Computed values

Calculations on Ru diffusing along the Cu(111)/TiN(111) CSL interface (Ti termination) (4:3 lattice match, 30° rotation, strains of -2.4% and -2.4% in TiN) with GGA-PBEsol (remark: the same calculation in r2SCAN missed its lab check; an idealized interface; may depend on the cell's width) yield a ΔE of the Ru interstitial or interstitialcy vs. the most stable Ru configuration there of 3.33 eV.